Formula & Case & Method & min. Zn-N distance (centre to ligand) [Å] & Center-to-ligand d_max(Zn–N) [Å] & N–Zn–N angle [degrees] \\
\hline
gaseous Zn(NMe2)2⁺ & doublet, cation of: bis(dimethylamido)zinc & ωB97X-D3(BJ) & 1.770 & 1.880 & 180 \\